Calculated properties

tetragonal Ba₃MgAg₂ (space group P4/mmm), (110) surface, 11.4 Å thick film | HISS | electron work function: 2.4 eV
tetragonal NaLiMnI₄ (space group I4̄) | PBE0-1/3 | bulk modulus: 7 GPa
tetragonal Co₄CuGa₅ (space group P4/mmm) | GGA-PBEsol | formation energy per atom: -0.3 eV atom⁻¹
orthorhombic Fe₂PdAl₂B₂ (space group Cmmm), neutral Fe_Al center, 35-atom supercell, referenced to the pure elements | GGA-PBEsol | energy of formation: 1.0 eV
SnPtO4, neutral O vacancy (next to 2 Pt and 1 Sn) in a sheet, 36-atom cell | MS-B86bl | E_vac − E_CBM: 5.4 eV
LaAu3In4 (space group P4/mmm), neutral In vacancy, 32-atom cell | HSE | DOS within ~0.4 eV of E_F: 0.389 states/eV per atom
Sc2Co3Si (space group P63/mmc), (10-10) surface, 12.9 Å film | HSE | DOS within ~0.2 eV of E_F: 0.534 states/eV per atom
tetragonal Y₂ZrAs₃ (space group I4/mmm) | LDA | DOS within ~0.2 eV of E_F: 0.302 states/eV per atom
monoclinic In₂HfSiO₇ (space group Cm) | HSE | calculated band gap: 4.5 eV
Ga3Al4N7 (space group C2/m), neutral Al vacancy (site 2 of 2), 42-atom cell, from the pure elements | BEEF-vdW (remark: doubtful: it includes the strain energy of another functional's geometry) | energy of formation: 6.7 eV
Ga2Al3BN6 (space group R3), neutral Al-on-B antisite, 48-atom cell | r²SCAN+D4 | calculated widest band gap in the vicinity of the Fermi level: 4.116 eV | calculated electronic gap between occupied and empty levels: 4.116 eV
rhombohedral YScCSe (space group R3m), (112̄0) surface, 7.1 Å thick film | HSE | calculated minimum direct band gap: 1.864 eV
tetragonal niobium oxide arsenate (space group P4/n), (100) surface, 9.9 Å thick film | r²SCAN+D3(BJ)-ATM+SOC (remark: doubtful: it includes the strain energy of another functional's geometry) | E_surf: 1.3 J/m2
trigonal Sc₁₀Sn₃Sb₃ (space group P31m) | GGA-PBEsol | DOS within ~0.4 eV of E_F: 0.823 states/eV per atom
tetragonal RhPt₂Zn₄ (space group I4/mmm), Al_Zn center, 25% Al-doped | r²SCAN+SOC | DOS within ~0.4 eV of E_F: 0.258 states/eV per atom
zincblende tin carbide | vdW-DF-cx | mixing energy relative to Sn and C in the Fd3̄m structure: 718.6 meV/atom
monoclinic MgZnSSe (space group Pm) | r²SCAN | highest Γ-point phonon frequency of the simulation cell: 358.3 1/cm
monoclinic Ca₂CrTaO₆ (space group C2/m), neutral Cr_Ca center, 40 atoms/cell | SOGGA11 (remark: not the ground state) | total spin moment per cell: 16 Bohr magnetons | largest local spin magnetic moment μ_spin: 3.555 Bohr magnetons
monoclinic CoPd₂ (space group C2/m), (100) surface, 19.4 Å thick film | GGA-PBEsol | DOS within ~0.2 eV of E_F: 0.985 states/eV per atom | spin polarisation near the Fermi level: -68.90 % | largest local spin magnetic moment μ_spin: 2.099 Bohr magnetons
tetragonal Y₄Rh₃Pt (space group P4/mmm), Al_Pt center, site fraction 1/4 | GGA-PBEsol | energy of substitution: 1.8 eV
monoclinic GdBiO₄ (space group P2₁/c) | BEEF-vdW | largest local spin magnetic moment μ_spin: 6.757 Bohr magnetons
trigonal SnGeSe₃ (space group P3̄1m), Bi_Sn center, site fraction 1/6 | rev-vdW-DF2 | DOS within ~0.4 eV of E_F: 0.315 states/eV per atom
tetragonal Au₂In (space group I4/mcm), (101) surface, 13.6 Å thick film | HSE (remark: doubtful: it includes the strain energy of another functional's geometry) | E_surf: 0.7 J/m2
monoclinic Pb₃S₂Te (space group C2/m) | LDA (remark: doubtful: the gap is so narrow that the bands may be crossed or inverted) | calculated band gap: 0.1 eV